cubic dysprosium oxide (Ia-3), Rh atom occupying a Dy lattice site, on the 8a site with 6 O neighbours at a mean 2.28 Å / r²SCAN (remark: the spin is unsure) / non-4f unpaired-electron count for net charge -3: 1 / non-4f unpaired-electron count for net charge -4: 0.0
4H-SiC (P63mc), Al on Si's site next to B on C's site, 4H polytype, charge +1, spin 1/2, on the hexagonal site of Si and the quasi-cubic site of C, about Cs symmetry, nucleus: Si with 4 C at 1.88 to 1.89 Å, 4.74 Å from the atom with the most spin, mean of 2 alike / PBEsol on HSE06 geometries (remark: this charge is never the stable one; probably depends on the cell's size; rough, as it's sensitive to the k-mesh; the isotropic part lacks core polarization) / isotropic ²⁹Si hyperfine parameter A_iso: 4.67 MHz / axial spin-dipolar term b of the ²⁹Si A-tensor (A∥ = a_iso + 2b): -1.57 MHz
substitutional Zr on the W site in amorphous W36Si14N50, mean over sites / r²SCAN (remark: a learned potential made the glass) / Bader charge on the Zr atom: 1.99 e / Zr Bader volume: 12.3 Å^3 / magnetic moment on Zr: 0 μ_B / separation of the zirconium atom from its closest neighbor: 2.12 Å
amorphous In-Zn oxide (In:Zn = 1:5), Zn atom (bonded to 4 O; 2.57 Å from the defect) at interstitial H (charge +1; as a hydroxyl; nearest metals Zn at 2.4 Å, Zn at 2.6 Å, Zn at 2.6 Å, Zn at 2.8 Å and Zn at 2.9 Å) / HSE06 on r²SCAN geometries (remark: such values missed their lab check; a learned potential made the glass; includes a lasting rearrangement of the glass) / C_Q (e²qQ/h) of ⁶⁷Zn: -8.8 MHz
(CH3)2NNH2 on EtCp-precovered Mo(110) (2.3 EtCp/nm²), 1.75 nm² cell / rev-vdW-DF2 (remark: this method missed its lab check on clean surfaces; the clean surface's cell may differ in width) / coverage-induced change in adsorption energy from the clean surface (positive if weaker): 0.91 eV
Si–F cleavage reaction of Si(OH)3-F with OH⁻ in water, 6 further explicit waters, etchant at 1 mol/L, associative path / ωB97M-V/SMD//B3LYP-D4 (remark: this method missed its lab check) / complexation free energy at 25 °C (reactant complex minus separated reactants): -32.2 kJ/mol / Gibbs free energy difference ΔG at 25 °C of transition state 1 (Si-O formation accompanied by H transfer) with respect to the sum of the isolated reactants: 26.5 kJ/mol / Gibbs free energy change for forming the intermediate adduct from the separated reactants at 25 °C: -25.5 kJ/mol / free energy of the second transition state (Si–F bond breaking) relative to the isolated reactants at 25 °C: -4.8 kJ/mol / Gibbs free energy change from the separated reactants to the product complex at 25 °C: -42.9 kJ/mol
otherwise hydrogen-saturated 2×1 silicon (001) surface, band of the symmetric Ge-H stretch of GeH3 bonded to Ge (one mode per cell) at the reacting site after the step Ge2H6(g) → Ge2H5* + H* (at the two atoms of one dimer (bare Ge and bare Ge)), 2.4 nm² cell / GGA-PBEsol (remark: the product may have lower forms) / harmonic vibrational wavenumber ν̃: 2047 cm-1
amorphous Ga-Zn-O with Ga:Zn = 1:1, Zn atom (bonded to 4 O; to 5 O without the defect; 2.70 Å from the defect) at an O vacancy (charge +2; the missing O was bonded to 1 Ga and 3 Zn; nearest metals Ga at 2.2 Å, Zn at 2.7 Å, Zn at 2.8 Å, Zn at 2.8 Å and Zn at 3.1 Å) / LAK on r²SCAN geometries (remark: such values missed their lab check; a learned potential made the glass; includes a lasting rearrangement of the glass) / C_Q (e²qQ/h) of ⁶⁷Zn: -17.1 MHz